Task: estimate the r2SCAN+rVV10 result for a Pca2_1 ZrO2 (111) slab in vacuum (5 cation layers) (P along c, 2 F⁻ adsorbed on the P+ surface and 2 F substituting for O on the P− surface per 46 Å²) (remark: not checked against measurements; includes the effect of the field from its faces' net charge).
Answer: excess normal force per unit width per face along the 7.17 Å cell edge (positive in tension) 3.26 N/m, surface excess stress per side of the slab, at right angles to the 7.17 Å cell axis (negative if compressive) 2.97 N/m and per-face excess shear stress magnitude along the 7.17 Å cell vector 0.95 N/m

Q: What does HSE06 ΔSCF on r2SCAN geometries give for a Ga atom (neighbours O at 1.80, 1.86 and 1.87 Å; H at 1.60 Å; nearest metal In at 2.95 Å; 1.6 Å from the defect) at interstitial H (charge -1; as H on metal; nearest metals Ga at 1.6 Å, Zn at 1.8 Å, Zn at 2.9 Å, Zn at 3.2 Å and Zn at 3.3 Å) in amorphous InGaZnO4 (remark: not checked against measurements; a learned potential made the glass; the structure isn't a minimum in HSE06; usually not the lowest form at this charge; without the cell's charged background, about 0.2 eV higher per unit of positive charge)?
A: The Ga 2p core-level binding energy shift relative to the Ga average in the defect-free film is -0.03 eV.

Q: What does HSE06-D3(BJ)//r2SCAN+rVV10 give for the reaction Ge2H6(g) → GeH3* + GeH3* (dissociative adsorption) at the two atoms of one dimer (bare Ge and bare Ge) on otherwise H-covered Ge(001)-2×1 (2.56 nm² cell) (remark: not checked against measurements)?
A: The adsorption energy of the reactant before it reacts (negative values mean binding) is -0.73 eV and the best-site reaction energy, separated reactants to product (best of the sites found) is -2.34 eV.

Task: estimate the LAK on r2SCAN geometries result for an O atom (bonded to 2 In and 2 Zn; 2.46 Å from the defect) at interstitial H (charge -1; as H on metal; nearest metals Zn at 1.9 Å, In at 1.9 Å, In at 2.1 Å, In at 3.2 Å and In at 3.3 Å) in amorphous In-Ga-Zn oxide (In:Ga:Zn = 2:2:1) (remark: such values missed their lab check; a learned potential made the glass; usually not the lowest form at this charge).
Answer: ¹⁷O quadrupole coupling constant (C_Q) 1.04 MHz

Task: estimate the LAK on r2SCAN geometries result for an O atom (bonded to 2 In and 1 Zn; 2.98 Å from the defect) at an O vacancy (charge +2; the missing O was bonded to 2 Ga and 1 Zn; nearest metals Ga at 2.3 Å, Zn at 2.7 Å, Ga at 3.2 Å, Ga at 3.4 Å and Zn at 3.5 Å) in In-Ga-Zn oxide (amorphous, 1:3:2 metal atomic ratio) (remark: such values missed their lab check; a learned potential made the glass).
Answer: ¹⁷O quadrupole coupling constant (C_Q) 4.12 MHz

Q: What does PBE0-D3(BJ)//ωB97X-D3(BJ) give for the gas-phase dissociative electron attachment e⁻ + Si(NMe2)3(OEt) → Si(NMe2)2(OEt)⁻ + NMe2 (remark: not checked against measurements)?
A: The thermochemical onset at 0 K is 3.03 eV.

Q: What does r2SCAN+rVV10 give for the reaction SiMe3(NHSiMe3) → hmds* + H* (by N-H scission, opening one of the surface's Si-O bonds; SiMe3(NHSiMe3) = hexamethyldisilazane) on a-SiO2 (4.1 OH/nm²) (simulation cell cross-section 1.45 nm²) (remark: this method missed its lab check on barriers; one patch of a glass that a learned potential made; the slab has a lower form)?
A: The ΔE_TS (vs. separated reactants) is 0.12 eV.

Q: What does transition-state theory on ωB97M(2)//PBE0-D3(BJ) give for the gas-phase reaction Rh(thd)3 + NH3 → Rh(NH2)(thd)2 + Hthd (thd: 2,2,6,6-tetramethyl-3,5-heptanedionato) (remark: not checked against measurements; the saddle lies below the separated products; a lower saddle may have been missed; the barrier from the reactants' complex may be much higher)?
A: The log10 of the rate per molecule in s⁻¹ at a co-reactant partial pressure of 100 Pa and 200 °C is -11.0, the log10 of the rate per molecule in s⁻¹ at a co-reactant partial pressure of 100 Pa and 300 °C is -8.6 and the log10 of the rate per molecule in s⁻¹ at a co-reactant partial pressure of 100 Pa and 400 °C is -7.0.

Q: What does PBEsol ΔSCF on r2SCAN geometries give for a Si atom (bonded to 3 O at 1.66 to 1.72 Å and 1 Mo at 2.63 Å; 2.3 Å into the amorphous SiO2 from the electrode's outer plane) in a stack of Mo(110)/a-SiO2/Mo(110) stack with 1.8 extra O atoms per nm² (remark: atoms' shifts narrowly missed their lab check; one small model of the interface; the stack has a lower, rebuilt form; the oxide's binding energies are probably too high)?
A: The XPS binding energy of Si 2p with respect to the Fermi level, calibrated to a single experimental line is 101.96 eV.

Task: estimate the PBEsol on r2SCAN geometries result for vacancy-mediated migration of yttrium in NiSi (nickel monosilicide) (Pnma) (substitutional on the Ni site, paired with a Ni vacancy, b < a < c setting) (remark: the same calculation in r2SCAN missed its lab check).
Answer: extrinsic diffusion activation energy (fixed vacancy concentration) 0.47 eV

Q: What does ωB97X-D3(BJ) give for the gas-phase reaction Hf(MeCp)2(CH3)2 + cyclo[OSiH2OSiH2] → Hf(OSiH2OSiH2CH3)(MeCp)2(CH3) (second reactant: a molecular model of a siloxane ring of two Si; surface modeled: silica)?
A: The Hf···C distance for the cleaved bond in the product is 4.86 angstrom, the Mayer bond index for the cleaved Hf-C bond in the product is 0.00, the newly formed Hf–O bond distance in the product is 1.98 angstrom, the Mayer bond order of the product's new hafnium–oxygen bond is 0.92, the newly formed Si–C bond distance in the product is 1.86 angstrom and the Mayer bond order of the product's new silicon–carbon bond is 1.12.

Q: What does RPBE give for a single Sn adatom on uncoated TiN(100) (remark: the same calculation in r2SCAN+rVV10 missed its lab check on metal adatoms; the program warned about an electronic state)?
A: The E_b of the adatom relative to the free atom (negative = bound) is -2.103 eV.

Task: estimate the ωB97M-V/SMD//B3LYP-D4 result for aqueous-phase Ge–O bond scission by HF + H3O⁺ in the GeO2 model cluster Ge(OH)3-OGe(OH)3 (explicit solvation by 3 extra waters, 1 molar etchant in preassociated form, associative channel) (remark: this method missed its lab check).
Answer: gas-phase electronic contribution to the activation free energy at 25 °C -129.1 kJ/mol, continuum solvation component of the Gibbs free energy barrier at 25 °C 74.3 kJ/mol, ΔZPVE term in ΔG‡ (25 °C) 20.7 kJ/mol, thermal enthalpy term ΔH‡_therm of the Gibbs energy of activation at 25 °C -7.3 kJ/mol and entropic contribution (−TΔS‡) to the Gibbs free energy of activation at 25 °C 74.2 kJ/mol

Q: What does r2SCAN+rVV10//rev-vdW-DF2 give for the reaction Hf(NH)Br2* → HfBr2* + NH* on Hf/N-terminated HfN(100) (remark: the same calculation in rev-vdW-DF2 missed its lab check; the program warned about an electronic state)?
A: The activation energy from the adsorbed reactant is 2.11 eV.

Task: estimate the r2SCAN ΔSCF on r2SCAN+rVV10 geometries result for a Cl atom (in CH3AlCl; bonded to Al) of reacted AlMe2Cl (split into CH3AlCl2 (with Cl from the slab, with no bond to the surface) and CH3 (on Si)) on silicon (100) surface in the 2×1 reconstruction with one chlorine atom bonded to each dimer atom (surface coverage 0.85 nm⁻²) (remark: its lab check passed, but had no case like this; other products may be lower).
Answer: Cl 2p3/2 BE (vs. E_vac of the adsorbate-free surface, one-point calibration to experiment) 204.71 eV

Task: estimate the r2SCAN result for N on O's site next to O on N's site in Si2N2O (Cmc21) (charge 0).
Answer: Bader charge of one Si atom 1.1 Å from the defect center 3.06 e, Bader charge of one N atom 1.4 Å from the defect center -2.22 e, Bader charge of one O atom 1.4 Å from the defect center -1.68 e, Bader charge of one Si atom 2.2 Å from the defect center 3.15 e, Bader charge of one N atom 2.4 Å from the defect center -2.31 e and Bader charge of one N atom 2.5 Å from the defect center -2.31 e

Q: What does DD-r2SCAN give for Sb on Al's site in α-Al2O3 (R-3c) (net spin 1 μB at charge -1 and 0 μB at charge -2) (remark: such values missed their lab check)?
A: The E(q = -1, R_eq of q = -2) − E(q = -1, R_eq of q = -1) is 1.65 eV, the Huang–Rhys factor in charge state -1, starting from the geometry of charge state -2 is 34, the effective vibrational quantum ħΩ at charge -1 along the generalized coordinate Q between charge states -1 and -2 is 41 meV, the E(q = -2, R_eq of q = -1) − E(q = -2, R_eq of q = -2) is 1.58 eV, the Huang–Rhys factor in charge state -2, starting from the geometry of charge state -1 is 32 and the effective vibrational quantum ħΩ at charge -2 along the generalized coordinate Q between charge states -1 and -2 is 42 meV.

Q: What does ωB97M-V/SMD//B3LYP-D4 with no outer waters give for the aqueous equilibrium [Ag(H2O)5]⁺ + CH2N5⁻ ⇌ [Ag(CH2N5)(H2O)] + 4 H2O (ligand, in any protonation state: 5-aminotetrazolate) (remark: this method missed its lab check; the method's mean absolute error on like measurements is 8.1 log units; a structure keeps a stray imaginary mode)?
A: The decadic logarithm of the complexation constant at 25 °C is 8.5 and the standard free energy of reaction (ΔG°_r, 25 °C) is -48.7 kJ/mol.

Task: estimate the r2SCAN-D4//PBE0-D3(BJ) result for the gas-phase reaction WF2Cl4 → WFCl4 + F.
Answer: bond dissociation enthalpy, ΔH_298 415.5 kJ/mol

Task: estimate the HSE06 result for Sn on W's site beside a vacancy of Se in free-standing monolayer 2H-WSe2 (remark: such sites, shapes and spins missed their lab check).
Answer: nearest-neighbor Sn–Se distance in charge state -1 2.73 angstrom, atomic charge of Sn by Bader partitioning, total charge -1 0.96 e, N_↑ − N_↓ (q = -2) 0.0 μB, nearest-neighbor Sn–Se distance in charge state -2 2.73 angstrom and atomic charge of Sn by Bader partitioning, total charge -2 0.98 e

Q: What does rev-vdW-DF2 give for Cl ligand detachment on Al-terminated Al3Ta(110) (Al(CH3CH(CH2)CH3)Cl → Al(CH3CH(CH2)CH3) + Cl, all species adsorbed) (remark: this method puts whole depositions too far uphill)?
A: The ΔE_rxn (species adsorbed separately) is 0.44 eV.

Q: What does rev-vdW-DF2 give for CH3C(C)C adsorbed on Ni(111)?
A: The adsorbate net charge from Bader charge analysis is -0.76 e, the adsorption-induced work function change at a coverage of one adsorbate per 0.85 nm² is -0.54 eV and the upper end of the adsorbate's harmonic vibrational spectrum is 3029 1/cm.

Q: What does PBEsol give for antipolar orthorhombic Pbca ZrO2 with an antimony cation fraction of 12.5% and a compensating oxygen-vacancy concentration of 3.12% of O sites (σ = 0, single SQS configuration, Zr28Sb4O62) (remark: not checked against measurements)?
A: The energy relative to the polar orthorhombic Pca2_1 phase is 15.0 meV per formula unit.

Q: What does LAK + a Boltzmann-Landauer line model give for a polycrystalline θ-CuAl2 interconnect line with no liner (trench twice as deep as wide, 295 K, diffuse walls, grains as long as the conductor is wide) (remark: not checked against measurements; some of the line model's inputs missed their lab checks; the grain boundaries' resistance may not be converged)?
A: The per-length wire resistance in a 8 nm wide trench is 1950 Ω/μm, the per-length wire resistance in a 10 nm wide trench is 1050 Ω/μm, the per-length wire resistance in a 15 nm wide trench is 354 Ω/μm, the per-length wire resistance in a 20 nm wide trench is 167 Ω/μm and the per-length wire resistance in a 50 nm wide trench is 17.4 Ω/μm.

Q: What does RPBE//rev-vdW-DF2 give for the decomposition CH3CH(CH2)NCHCHNCH(CH3)CH3* → CH3CH(CH3)NCHCHNC(CH2)CH3* + H* over Ni-terminated δ-Ni2Si(100), indexed with b < a < c?
A: The activation energy from the adsorbed reactant is 1.08 eV.

Task: estimate the CCSD(T)//PBE0-D3(BJ) result for the gas-phase reaction [ZnMe(OEt)]2 → 2 ZnMe(OEt) (remark: not checked against measurements).
Answer: enthalpy change of dissociation at 298 K 170.4 kJ/mol

Q: What does r2SCAN + Boltzmann transport with a constant relaxation time give for RhNbSi (Pnma) (at the r2SCAN equilibrium geometry, lattice constants ordered b < a < c) (remark: this method missed its lab check on Hall coefficients for a constant mean free path; the mean Hall coefficient's sign depends on the scattering that is assumed)?
A: The initial slope dρ_H/dB of the ordinary Hall resistivity for B ∥ a at 295 K (negative if electron-like) is -2.57 ×10⁻¹⁰ m³/C, the ordinary Hall coefficient R_0 at 295 K in a weak field parallel to b (negative for electron-like carriers) is 0.022 ×10⁻¹⁰ m³/C, the normal Hall coefficient at 295 K in a weak magnetic field parallel to c (negative for n-type conduction) is -19.0 ×10⁻¹⁰ m³/C and the orientation-averaged normal Hall coefficient at 295 K (low field, negative for n-type conduction) is -7.17 ×10⁻¹⁰ m³/C.

Task: estimate the ωB97M-V//ωB97X-D3(BJ) result for gaseous MeCp (name: methylcyclopentadienyl radical) (remark: a ground state's spin is unsure; spin-contaminated).
Answer: energy change on structural relaxation of the cation after vertical ionization 0.01 eV

Q: What does r2SCAN give for near-interfacial V_O in an amorphous HfO2/Al2O3 bilayer, both layers amorphous (1.9 Å into the amorphous Al2O3 from interface 1, total charge 0, reaction: the O vacancy + H2 → 2 H on its cations) (remark: one path at one site in one model; not checked against measurements)?
A: The forward reaction barrier is 0.80 eV, the backward barrier is 2.05 eV and the reaction energy (negative = exothermic) is -1.26 eV.

Task: estimate the rev-vdW-DF2 result for the BH2OH adsorbate on Mo(110).
Answer: minimum adsorbate–surface B–Mo distance 2.31 angstrom, minimum adsorbate–surface H–Mo distance 1.94 angstrom, minimum adsorbate–surface O–Mo distance 2.27 angstrom, longest B-H bond length in the adsorbate 1.30 angstrom, length of the B–O bond in the adsorbed state 1.46 angstrom and length of the O–H bond in the adsorbed state 0.98 angstrom

Q: What does ωB97M-V without VV10//ωB97X-D3(BJ) give for gaseous SiMe(NHMe) (name: methyl(methylamido)silicon)?
A: The magnitude of the dipole moment is 1.90 D.

Task: estimate the RPBE result for the SiH3Cl/C54-TiSi2(001) adsorption system with a bare substrate (molecular adsorbate, areal density 0.64 nm⁻²) (remark: not checked against measurements; the thin slab distorts; the surface is metastable, as it has a lower form; at best metastable, as a reacted form is lower in r2SCAN+rVV10).
Answer: adsorption energy, defined as E(adsorbate/surface) − E(surface) − E(free adsorbate) -0.47 eV